1. CaMgYZn(1 1 0) slab in #99, thickness t = 5.0 Å: r2SCAN+SOC density of states within about 0.2 eV of the Fermi energy 0.630 states/eV per atom
2. CoNi3Al3 in Imm2: BLYP net spin moment 0.13 μB/atom
3. Hf₂Zr₄PtAu₃Ni₂Al₆ in #8: r²SCAN density of states within about 0.4 eV of the Fermi energy 0.455 states/eV per atom, energy of mixing ΔE_mix (reference states: HfZr₂Pt₂NiAl₃ and HfZr₂Au₂NiAl₃, both in space group Amm2) 0.963 meV atom⁻¹
4. Ti₂TaMn₃(1 1 0) slab in #123, thickness t = 8.4 Å: N12 (remark: doubtful: it includes the strain energy of another functional's geometry) surface energy 3.13 J m-2
5. AuCu₄ in #12, neutral Vac_{Cu}, calculated in a cell of 30 atoms: r²SCAN average outward relaxation of the first-neighbor shell around the defect -0.016 Å, maximum host-atom displacement 0.100 Å
6. TiVW4N6 in Pm, S substituting for N (site 4 of 6), 1 in 12: vdW-DF3-opt1 (remark: doubtful: it includes the strain energy of another functional's geometry) substitution energy E_sub 2.70 eV
7. MnCoSe2 in P-4m2, sheet, 3 layers: r2SCAN+rVV10 density of states within about 0.2 eV of the Fermi energy 0.668 states/eV per atom, spin polarization near EF 16.15 %, largest local magnetic moment (spin contribution) 3.735 Bohr magnetons
8. TiCo₆Al₅ in #65: MACE-MPA-0 (machine-learned potential) Voigt–Reuss–Hill shear modulus 105.7 GPa, isotropic Young's modulus in the Voigt–Reuss–Hill (VRH) scheme 267.5 GPa, Voigt-Reuss-Hill Poisson ratio ν_VRH 0.265, isotropic aggregate VP 7.276 km/s, polycrystalline transverse sound velocity 4.112 km/s, Debye characteristic temperature from elastic data 596.9 K
9. La₂Ru₂CGe₂ in #12, B_{C}, sublattice concentration 1/4: PET-OMat-S (machine-learned potential) substitution energy E_sub -0.10 eV
10. CsCuCdS2 in Cmme: r2SCAN+rVV10 (remark: doubtful) average electron effective mass 0.41 mₑ
11. PbF₃(0 0 1) slab in #225, thickness t = 4.5 Å: r²SCAN calculated direct gap Eg,dir 4.009 eV
12. CaNiRuGe₂(1 0 0) slab in #119, thickness t = 8.0 Å: optB86b-vdW (remark: doubtful: it includes the strain energy of another functional's geometry) surface energy 1.63 J m-2
13. Ba₂SrSb₂(112̄0) slab in #164, thickness t = 8.6 Å: r²SCAN avg. NN distance rNN 3.367 Å, vertical distance between the film's topmost and bottommost nuclei 6.386 Å, minimum atomic pair distance r_min 3.323 Å
14. bismuth phosphate (BiPO₄) in #63, (1 0 0) surface, thickness t = 3.5 Å: TM electron affinity χ 3.90 eV
15. BaLa₄FeCu₄O₁₃ in #83, neutral Vac_{O} (next to 2 Fe), 46-atom supercell, referenced to the pure elements: r²SCAN E_f 3.32 eV
16. L12 TiIr₃ in #221, In_{Ti}, sublattice concentration 1/8: r²SCAN substitution energy E_sub 3.33 eV
17. Ta₄Ga₂N(1 0 0) slab in #55, thickness t = 7.2 Å: r2SCAN+SOC density of states within about 0.2 eV of the Fermi energy 0.615 states/eV per atom
18. Sr₇In₃O₂ in #10, neutral Vac_{In} (next to 12 Sr), calculated in a cell of 24 atoms: optB86b-vdW density of states within about 0.4 eV of the Fermi energy 0.401 states/eV per atom
19. BeZn₂SeTe₂(112̄0) slab in #156, thickness t = 8.2 Å: GGA-PBEsol calculated band gap 2.02 eV
20. Ba2Ag3Se2S2 in I4/mmm, (100) surface, 9.5 Å film: HSE WF 5.19 eV
21. ordered Hf₀.₅Ti₀.₅WO₄ in #44, neutral Vac_{W} (site 1 of 2), calculated in a cell of 36 atoms: GGA-PBEsol density of states within about 0.4 eV of the Fermi energy 0.352 states/eV per atom
22. gold (Au), Ag_{Au}, with 6.25% silver: GGA-PBEsol density of states within about 0.4 eV of the Fermi energy 0.285 states/eV per atom
23. Zn4P6N12O in I-43m, Sb substituting for Zn, 1 in 8: r²SCAN total magnetic moment per cell 1 Bohr magnetons, largest local magnetic moment (spin contribution) 0.215 Bohr magnetons
24. Zr₃Ti₃NbN₇ in #8, C_{N} (site 1 of 7), sublattice concentration 1/21: HSE substitution energy E_sub 1.31 eV
25. Cs2RbAsF6 in Fm-3m: DFT-LDA calculated largest spacing between adjacent energy levels near the Fermi level 4.372 eV, calculated gap between the highest occupied and lowest unoccupied levels 4.372 eV
26. ordered HfS₁.₅Te₀.₅, freestanding sheet: GGA-PBEsol (remark: doubtful) WF 4.96 eV
27. CoRuAg₃Cu₃ in #10: MACE-MPA-0 (machine-learned potential) polycrystalline transverse sound velocity 2.161 km/s, Debye characteristic temperature from elastic data 296.2 K
28. L12 Pt₃Sn: rMS-RPBEl density of states within about 0.4 eV of the Fermi energy 0.347 states/eV per atom
29. Rh₄MnNiSe₁₂ in #2: MACE-MPA-0 (machine-learned potential) formation energy -0.39 eV per atom
30. Pd₇SnGe₂(1 0 0) slab in #139, thickness t = 6.0 Å: PET-MAD-S 1.6 (machine-learned potential) surface energy 1.38 J m-2
31. HfOsP in #157, neutral Vac_{P} (next to 3 Hf and 6 Os), 27-atom supercell, referenced to the pure elements: GGA-PBEsol E_f 1.44 eV
32. ZrSnS3Se in Cm, neutral Se vacancy, 36-atom cell: r2SCAN+D3(BJ) average outward relaxation of the first-neighbor shell around the defect 0.280 Å, maximum host-atom displacement 0.299 Å